The (100) surface of CaMg7O8 [Fm-3m] was studied in DFT-r2SCAN, where its surface energy per unit area equals 0.94 J m⁻².
Within DFT-r2SCAN, a (301)-oriented surface of Hf2ZrSi2 [P4/mbm, no. 127] is found to have a surface energy per unit area of 2.24 J m⁻².
The (001) surface of AgScSnSe4 [Imma] was studied in DFT-r2SCAN, where its surface energy per unit area equals 0.40 J m⁻².
Within DFT-r2SCAN, the (310) surface of Na3La(O2)3 [P213] is found to have a surface energy per unit area of 0.64 J m⁻².
A (131)-oriented surface of Ni2As [Cmc21, no. 36] (no spin) was studied in DFT-r2SCAN, where its surface energy per unit area equals 1.19 J m⁻².
Within r²SCAN+rVV10, the (100) surface of Mg3Se2S [Cmc21] is found to have a surface energy per unit area of 0.62 J m⁻².
The (0001) surface of 1T-VSe2 [P-3m1] was studied in r²SCAN+rVV10, where its surface energy per unit area equals 0.20 J m⁻².
Within DFT-r2SCAN, a (211)-oriented surface of YMgCu4 [F-43m, no. 216] is found to have a surface energy per unit area of 1.51 J m⁻².
Within DFT-r2SCAN, a (101)-oriented surface of V3Re4Al [I4/mmm, no. 139] is found to have a surface energy per unit area of 3.48 J m⁻².
A (105)-oriented surface of Co3B (tricobalt boride) [I4/mcm, no. 140] was studied in DFT-r2SCAN (remark: perhaps lowered by a distortion), where its surface energy per unit area equals 2.40 J m⁻².
Within DFT-r2SCAN, a (001)-oriented surface of Ti3Al5 [C2/m, no. 12] is found to have a surface energy per unit area of 1.46 J m⁻².
A (010)-oriented surface of Na5VWSe8 [C2, no. 5] was studied in r²SCAN+rVV10, where its surface energy per unit area equals 0.23 J m⁻².
Within r²SCAN+rVV10, a (120)-oriented surface of FeSb8(BF4)7F36 [Pm, no. 6] is found to have a surface energy per unit area of 0.14 J m⁻².
Within DFT-r2SCAN, the (100) surface of VSi4C5 [I-4] is found to have a surface energy per unit area of 2.89 J m⁻².
A (001)-oriented surface of ordered CdTe0.25Se0.75 [I-42m, no. 121] was studied in DFT-r2SCAN, where its surface energy per unit area equals 0.43 J m⁻².
A (10-1)-oriented surface of Mg2PaN3 [C2/m, no. 12] was studied in DFT-r2SCAN, where its surface energy per unit area equals 0.90 J m⁻².
A (118)-oriented surface of ordered MgTe0.8S0.2 [I-4m2, no. 119] was studied in r²SCAN+rVV10, where its surface energy per unit area equals 0.55 J m⁻².
The (001) surface of CuMg(OH)4 [P-1] was studied in r²SCAN+U+rVV10, where its surface energy per unit area equals 0.34 J m⁻².
Within DFT-r2SCAN, a (331)-oriented surface of LiYCuAl [F-43m, no. 216] is found to have a surface energy per unit area of 1.22 J m⁻².
Within DFT-r2SCAN, a (11-20)-oriented surface of Fe4Co3Si [R-3m, no. 166] is found to have a surface energy per unit area of 2.51 J m⁻².
A (170)-oriented surface of NbWB [Cmcm, no. 63] was studied in DFT-r2SCAN, where its surface energy per unit area equals 3.62 J m⁻².
The (10-11) surface of SiP2O7 [P63/m] was studied in r²SCAN+rVV10, where its surface energy per unit area equals 1.28 J m⁻².
Within DFT-r2SCAN, a (10-11)-oriented surface of Ca3SnO [P63/mmc, no. 194] (remark: may be polar) is found to have a surface energy per unit area of 0.95 J m⁻².
A (110)-oriented surface of HfZrC [Imma, no. 74] was studied in DFT-r2SCAN, where its surface energy per unit area equals 1.93 J m⁻².
A (001)-oriented surface of Y5Ni2Bi [I4/mcm, no. 140] (no spin) was studied in DFT-r2SCAN, where its surface energy per unit area equals 0.80 J m⁻².
Within DFT-r2SCAN, a (011)-oriented surface of BeAl2SiO6 [Pmna, no. 53] is found to have a surface energy per unit area of 1.73 J m⁻².
Within r²SCAN+rVV10, a (0001)-oriented surface of CuGeSbTe [R3m, no. 160] is found to have a surface energy per unit area of 0.43 J m⁻².
Within DFT (LDA), a (100)-oriented surface of Li2PrAlO4 [I-42m, no. 121] is found to have a surface energy per unit area of 1.58 J m⁻².
A (041)-oriented surface of ScNi3Cu2 [Cmmm, no. 65] (no spin) was studied in DFT-r2SCAN, where its surface energy per unit area equals 1.98 J m⁻².
The (100) surface of CsCuSnS3 [P4/mcc] was studied in DFT-r2SCAN, where its surface energy per unit area equals 0.14 J m⁻².
A (112)-oriented surface of Mn2FeRh4Sb [I4/mmm, no. 139] was studied in DFT-r2SCAN, where its surface energy per unit area equals 1.76 J m⁻².
The (100) surface of CuAu2TaTe4 [P-42m] was studied in r²SCAN+rVV10 (remark: may be polar), where its surface energy per unit area equals 0.58 J m⁻².